Computed values

formula, symmetry, case, functional, remark, result
tetragonal MoRh2Zn, P4/mmm, -, vdW-DF-cx, -, DOS within ~0.2 eV of EF 0.616 states/eV per atom; mean magnitude of the group velocity on the Fermi surface 5.337 10⁵ m/s
MnGa2Al6, P-62m, -, DFT (PBEsol), -, bulk elastic modulus 92 GPa
Ti2NbB2, P4/mbm, -, hybrid DFT (HSE06), -, lowest zone-centre optic mode frequency (negative when imaginary) 183.5 1/cm
TiV3O6, R3, -, DFT (r2SCAN), -, theoretical density 4.840 g/cc; average nearest-neighbor distance 1.963 Å; a 5.013 Å; cell parameter along the c axis 14.03 Å; average distance from the Ti site to its 6 nearest neighbors 2.004 Å
trigonal Cs3F2Br, P-3m1, -, MGGAC, doubtful, conduction-band effective mass 0.62 m0
hexagonal CsY2TlSe4, P-6m2, -, B3PW91, -, atomic volume 31 Å^3/atom
SnGeC, F222, -, DFT-LDA, -, DOS within ~0.4 eV of EF 0.367 states/eV per atom; highest zone-center phonon frequency of the computed cell 666.4 1/cm
CaTiIr2, P4/mmm, -, MACE-MPA-0 (machine-learned potential), -, bulk elastic modulus 142 GPa
tetragonal InSn, P4/mmm, uniaxial strain ε = +1% along [100], DFT (PBEsol), "doubtful: the k-mesh, or the interpolation on it, may be too coarse", lowest zone-centre optic mode frequency (negative when imaginary) 26.00 1/cm
ZrAuCl6, P-1, -1% biaxial strain in the (010) plane, rVV10, -, DOS within ~0.2 eV of EF 0.588 states/eV per atom; strain-induced change in total energy 1.114 meV per atom; mean biaxial stress (tension positive) -0.716 GPa
tetragonal Ca5Sb2OTe, P4/mmm, -, hybrid DFT (HSE06), -, calculated bandgap energy 1.6 eV
tetragonal Ba2Sb, I4/mmm, uniaxial strain ε = -1.5% along [110], hybrid DFT (HSE06), doubtful, DOS within ~0.2 eV of EF 0.381 states/eV per atom
Na2HPS4, Cm, -, SevenNet-l3i5 (machine-learned potential), doubtful: it relaxed to a cell whose proportions differ from the given one's by over 8%, atomic volume 24 Å^3/atom
orthorhombic SnZn4Se5, Imm2, biaxially strained by +1% in the (001) plane, hybrid DFT (HSE06), -, calculated minimum direct energy gap 1.740 eV
cubic HfFe5, F-43m, at 7.5 gigapascals, r²SCAN+SOC, -, net spin moment 1.9 Bohr magnetons per atom
tetragonal CoPdPt2N, P4/mmm, fixed CoPdNi2N cell, DFT (r2SCAN), -, DOS within ~0.2 eV of EF 0.663 states/eV per atom; spin polarization near EF -21.72 %; maximum atom-resolved spin moment 1.728 μ_B